DFT results

Crystal & Symmetry & Theory & Remark & Result \\
\hline
Si2 Ta1 & P6_222, #180 & RPBE on rescaled r2SCAN geometries & not checked against measurements & bulk Sharvin conductance per unit area in the [11-2-3] direction at 300 K 0.372 ×10¹⁵ S/m² \\
Al3 Ru2 & I4/mmm, #139 & r²SCAN & not checked against measurements & bulk Sharvin conductance per unit area in the [100] direction at 300 K 0.488 ×10¹⁵ S/m² \\
Ni & Fm-3m, #225 & PBEsol & not checked against measurements & bulk Sharvin conductance per unit area in the [110] direction at 300 K 1.90 ×10¹⁵ S/m² \\
Re & P6_3/mmc, #194 & PBEsol + non-self-consistent spin-orbit coupling on rescaled r2SCAN geometries & not checked against measurements & bulk Sharvin conductance per unit area in the [11-20] direction at 300 K 0.973 ×10¹⁵ S/m² \\